[HSE06-D3(BJ)//r2SCAN+rVV10] amorphous SiO2 with 4.1 OH per 100 Å² of surface, reaction O-H* + RuCpEt(CO)2 → O-Ru(C5H5)(CO)2* + C2H6 (RuCpEt(CO)2 = dicarbonyl(cyclopentadienyl)(ethyl)ruthenium), surface cell area 1.45 nm² (remark: r2SCAN+rVV10 missed its lab check on barriers; an approximate top, which may be no true saddle; one patch of a glass that a learned potential made; the slab has a lower form): activation barrier relative to the adsorbed state = 1.22 eV, ΔETS (vs. separated reactants) = 0.06 eV